Simulation summary

rock-salt lead selenide, lanthanum-for-lead substitution by r2SCAN+rVV10 => QTAIM charge of the La atom with the defect in the +1 charge state 1.83 e
LaCl3(10-10), top La atom (originally bonded to 8 Cl) carrying 3 dmae (the surface has 3 Cl fewer; dmae = 2-dimethylaminoethoxide), 1.96 nm² cell by r2SCAN+rVV10 => Bader charge q of the lanthanum atom 2.17 e, total net charge on the ligands (Bader) -2.04 e, Δz of the La atom (positive outward) -0.08 Å, shortest bond length between the La atom and the surface 2.91 Å, remaining back-bond count of the La atom to the surface 5